DFT results

Formula, Symmetry, observed, Functional, Remark, Computed VBM–CBM gap [eV]
rhombohedral Ra3Y4O9, R32, -, r2SCAN+rVV10, -, 3.5
monoclinic Y2O2(O2), C2/m, -, HSE06 hybrid DFT, -, 5.7
alpha-quartz silica, -, "band gap 9.0 eV (quartz, approximate)", HSE06 hybrid DFT, -, 7.8
triclinic MgSb2(PO4)2(OH)2, P1, -, r2SCAN meta-GGA, -, 4.0
tetragonal Ba2Ca2Sb2O, I4/mmm, -, HSE06 hybrid DFT, -, 0.9
orthorhombic Al4SnO7, Pmn2_1, -, r2SCAN meta-GGA, -, 4.0
monoclinic YSb3S6, P2_1/m, -, HSE06 hybrid DFT, -, 1.6
Nd3Bi7, Immm, -, r2SCAN+rVV10, 4f levels left out, 0.0